| Formula | Space group | System | Functional | Remark | Result |
|---|---|---|---|---|---|
| LiZn2GaSe4 | I-42m, #121 | - | HSE06 | without LO-TO splitting | highest Γ-point phonon frequency 353 cm^-1 |
| SrCa3Mg6Ga2 | R3m, #160 | - | HSE06 | - | density of states N(E) averaged over approximately E_F ± 0.4 eV 0.514 states/eV per atom |
| BaPdS2O6 | C2/c, #15 | - | AM05 | - | ΔH_f -1.57 eV/atom |
| MgZrRhAl | F-43m, #216 | - | r2SCAN | - | m_e* 0.83 m₀ |
| Sc2AlN3 | P2/m, #10 | - | optPBE-vdW | - | atomic volume 10.7 Å3/atom |
| La2PtNiN | P4/mmm, #123 | - | r2SCAN | - | density of states N(E) averaged over approximately E_F ± 0.2 eV 0.763 states/eV per atom |
| LaZn4In | Cmmm | - | HSE03 | without LO-TO splitting | highest Γ-point phonon frequency 211 cm^-1 |
| CdRuPdIn | F-43m, #216 | lattice fixed to that of MgRuPdIn | HSE06 | - | calculated bandgap 0.00 eV |
| V2SSe2Te | P3m1, #156 | - | rVV10 | without LO-TO splitting | highest Γ-point phonon frequency 327 cm^-1 |
| Sn2HfSiO8 | C2/m, #12 | - | PBEsol | - | B_0 215 GPa |
| AgCaYF6 | P3, #143 | - | mBEEF | - | ΔH_f -3.65 eV/atom |
| EuAl2GaSi | I4mm, #107 | - | r2SCAN | - | ΔH_f -0.42 eV/atom |